Within PBE+D3, Ba(K) in potassium magnesium hydride (KMgH3) in Pm-3m (1/8 substitution) (remark: doubtful: it includes the strain energy of another functional's geometry) is found to have a substitution energy of -1.46 eV. Ti(Zr) in ZrV2 in I41/amd (doped at 1 in 8, biaxially strained by -1.2% in the (001) plane) was studied in DFT-LDA (remark: doubtful: it includes the strain energy of another functional's geometry), where its substitution energy equals 0.15 eV.